compound, symmetry, case, method, remark, surface energy [J/m2]
Pt-Pd-Sn compound Pt2Pd8Sn, No. 12, "(001) face, 17.8 Å thin film", HSE06, doubtful: it includes the strain energy of another functional's geometry, 1.85
La2Zr3Zn2, R3m, "(11-20) surface, 12.7 Å film", MACE-MPA-0 (machine-learned potential), -, 0.99
V2AlN, P63/mmc, "(11-20) surface, 7.1 Å film", PBEsol, -, 2.62
LaPtAuSi2 (lanthanum platinum gold silicide), No. 129, "(100) face, 10.8 Å thin film", r2SCAN+SOC, doubtful: it includes the strain energy of another functional's geometry, 1.37
Pd3Cu, P63/mmc, "(10-10) surface, 9.3 Å film", HSE06, doubtful: it includes the strain energy of another functional's geometry, 1.36
Rh-Co-Ni-Al compound RhCo2Ni2Al5, No. 123, "(110) face, 6.1 Å thin film", MACE-MPA-0 (machine-learned potential), -, 1.80
Sc3GeS2, No. 164, "(11-20) face, 5.6 Å thin film", PBEsol, -, 1.38
Sc-Zr-Pt-Pd compound ScZrPtPd, No. 216, "(110) face, 7.0 Å thin film", WC, doubtful: it includes the strain energy of another functional's geometry, 1.51
Ba3In2O4S2, No. 139, "(101) face, 12.7 Å thin film", optPBE-vdW, doubtful: it includes the strain energy of another functional's geometry, 0.79
Co-Pt-Ni compound Co2PtNi4, No. 44, "(100) face, 5.1 Å thin film", EAM (force field), -, 2.33
WVO4, I41md, "(110) surface, 4.7 Å film", r2SCAN, -, 1.20
NdH2O2Cl, No. 11, "(010) face, 5.7 Å thin film", PBEsol+U+SOC, doubtful: it includes the strain energy of another functional's geometry, 0.69
K2LiInAs2 (potassium lithium indium arsenide), No. 64, "(110) face, 9.9 Å thin film", TM, doubtful: it includes the strain energy of another functional's geometry, 0.55
InGa3PAs3, R3m, "(11-20) surface, 6.1 Å film", AM05, doubtful: it includes the strain energy of another functional's geometry, 0.61
Ni-Au-Sn compound Ni2AuSn4, No. 166, "(11-20) face, 8.4 Å thin film", r2SCAN+rVV10, -, 1.14
Ca2CuO2Cl2, No. 139, "(100) face, 9.6 Å thin film", r2SCAN, -, 0.97
Sc-Pt-Ga compound Sc3PtGa5, No. 189, "(10-10) face, 17.2 Å thin film", PET-OMat-S (machine-learned potential), -, 1.28
Fr2Ni3S4 (francium nickel sulfide), No. 69, "(110) face, 5.1 Å thin film", r2SCAN, -, 0.65
ordered In0.25Al0.75As0.75Sb0.25, No. 156, "(11-20) face, 10.4 Å thin film", PBEsol, -, 0.55
ZnReF6 (zinc rhenium fluoride), No. 148, "(11-20) face, 7.8 Å thin film", HISS, doubtful: it includes the strain energy of another functional's geometry, 0.77
Nb2CrFe3, P63/mmc, "(10-10) surface, 4.2 Å film", r2SCAN, doubtful, 2.69
Ag-Al compound Ag8Al3, No. 12, "(001) face, 10.1 Å thin film", MS1, -, 1.19
ZrCuGaSe3 (zirconium copper gallium selenide), No. 63, "(110) face, 10.8 Å thin film", r2SCAN, -, 0.46
BaWN3 (barium tungsten nitride), No. 12, "(010) face, 7.7 Å thin film", PET-OMat-S (machine-learned potential), -, 0.61
Pt-Pd compound Pt3Pd2, No. 139, "(110) face, 7.8 Å thin film", WC, doubtful: it includes the strain energy of another functional's geometry, 2.07
Ru-Cu-Al compound RuCuAl2, No. 225, "(110) face, 8.4 Å thin film", r2SCAN, -, 1.55
Co-Ga compound Co3Ga4, No. 166, "(0001) face, 12.8 Å thin film", HSE06, doubtful: it includes the strain energy of another functional's geometry, 1.47
Zr-Ti-Ag compound ZrTiAg, No. 129, "(101) face, 9.7 Å thin film", r2SCAN, -, 1.87
TiMoN2 (titanium molybdenum nitride), No. 164, "(10-10) face, 7.4 Å thin film", SevenNet-l3i5 (machine-learned potential), -, 1.56
MgCd2O3 (magnesium cadmium oxide), No. 9, "(010) face, 15.6 Å thin film", PET-OMAD-S (machine-learned potential), -, 1.08
MgCdZnSe3 (magnesium cadmium zinc selenide), No. 186, "(10-10) face, 3.6 Å thin film", PBEsol, -, 0.31
Ti2VIr3, P4/mmm, "(110) surface, 8.0 Å film", PBEsol, -, 2.77